Task: estimate the SevenNet-0 (machine-learned potential) result for hexagonal Hf4ZnAlC2 (space group P-6m2).
Answer: formation enthalpy -0.68 eV per atom

Task: estimate the LDA result for cubic Cd2Ge (space group Fm-3m).
Answer: formation enthalpy 0.11 eV per atom

Q: What does optB88-vdW give for monoclinic HfNbTa2C4 (space group P2/m) (remark: doubtful: it includes the strain energy of another functional's geometry)?
A: The formation enthalpy is -0.84 eV per atom.

Q: What does PBEsol give for orthorhombic ordered LuIn0.5Ga0.5N2 (space group Amm2)?
A: The formation enthalpy is -0.88 eV per atom.

Q: What does r²SCAN+D3(BJ) give for monoclinic HfZrTiS6 (space group Cm)?
A: The formation enthalpy is -1.77 eV per atom.

Task: estimate the MS2 result for BaMgSF2 (space group P4mm).
Answer: formation enthalpy -2.90 eV per atom

Task: estimate the TPSS result for hexagonal AuAg (space group P-6m2).
Answer: formation enthalpy -0.03 eV per atom
As measured, Ag0.5Au0.5 (alloy, Fm-3m) has a formation enthalpy of -0.95 kcal/mol (solid solution).

Task: estimate the PBEsol result for cubic Mg6ZrO8 (space group Fm-3m).
Answer: formation enthalpy -2.84 eV per atom

Task: estimate the r²SCAN result for orthorhombic Pd3PtAg4 (space group C222).
Answer: formation enthalpy -0.05 eV per atom

Q: What does SevenNet-0+D3(BJ) (machine-learned potential) give for monoclinic Sc2AsPSe8 (space group C2)?
A: The formation enthalpy is -0.68 eV per atom.

Q: What does r²SCAN give for Ga3InS6 (space group R3)?
A: The formation enthalpy is -0.67 eV per atom.

Task: estimate the r²SCAN+rVV10 result for tetragonal Pd2CuIn (space group P4/mmm).
Answer: formation enthalpy -0.44 eV per atom

Q: What does r²SCAN give for KNa2BiBr6 (space group R3)?
A: The formation enthalpy is -1.56 eV per atom.

Q: What does LDA give for trigonal Sn3STe5 (space group P3m1)?
A: The formation enthalpy is -0.15 eV per atom.

Q: What does LDA give for cubic ScZrRuIr (space group F-43m)?
A: The formation enthalpy is -0.85 eV per atom.

Q: What does PET-OMat-S+D3(BJ) (machine-learned potential) give for MgAl2Te4 (space group R-3m)?
A: The formation enthalpy is -0.49 eV per atom.

Q: What does PBEsol give for MgIn2SeS2Te (space group P1)?
A: The formation enthalpy is -0.68 eV per atom.

Q: What does HSE06 give for monoclinic Zn2HgSe2Te (space group Cm)?
A: The formation enthalpy is -0.58 eV per atom.

Task: estimate the r²SCAN+rVV10 result for monoclinic InBiO4 (space group C2/c).
Answer: formation enthalpy -1.32 eV per atom

Q: What does optB88-vdW give for rhombohedral ordered MgIn1.5Ga0.5O4 (space group R-3m) (remark: doubtful: it includes the strain energy of another functional's geometry)?
A: The formation enthalpy is -2.12 eV per atom.

Q: What does HSE06 give for rhombohedral Lu2C3N6 (space group R32)?
A: The formation enthalpy is -0.80 eV per atom.

Task: estimate the r²SCAN+D3(BJ) result for tetragonal ordered CaGe0.5Si0.5N2 (space group I-4).
Answer: formation enthalpy -1.19 eV per atom

Task: estimate the PET-MAD-S 1.6+D3(BJ) (machine-learned potential) result for AsSCl (space group P63mc).
Answer: formation enthalpy -0.45 eV per atom

Task: estimate the HSE06 result for orthorhombic W2IrPt (space group Pmm2) (remark: doubtful: it includes the strain energy of another functional's geometry).
Answer: formation enthalpy -0.32 eV per atom

Q: What does optB86b-vdW give for trigonal Al2P (space group P-3m1)?
A: The formation enthalpy is 0.08 eV per atom.

Q: What does r²SCAN give for chalcopyrite cadmium tin arsenide (remark: doubtful: two programs disagree under PBEsol)?
A: The formation enthalpy is -0.20 eV per atom.
Measurements on CdSnAs2 (I-42d) find a formation enthalpy of -60.7 kJ/mol.

Task: estimate the HSE06 result for trigonal ZrMoSe3Te (space group P3m1) (remark: doubtful: it includes the strain energy of another functional's geometry).
Answer: formation enthalpy -0.84 eV per atom

Task: estimate the r²SCAN+rVV10 result for Zr2S3Se (space group Pm).
Answer: formation enthalpy -1.80 eV per atom

Task: estimate the r²SCAN+SOC result for trigonal ordered Ba0.5Ca0.5ZnGa (space group P-3m1).
Answer: formation enthalpy -0.45 eV per atom

Q: What does r²SCAN+SOC give for Mo4AlSnC2 (space group P-6m2)?
A: The formation enthalpy is -0.07 eV per atom.

Task: estimate the r²SCAN result for YScNi2Al4 (space group Amm2).
Answer: formation enthalpy -0.68 eV per atom

Q: What does PBEsol give for hexagonal TiAg2 (space group P6/mmm)?
A: The formation enthalpy is 0.04 eV per atom.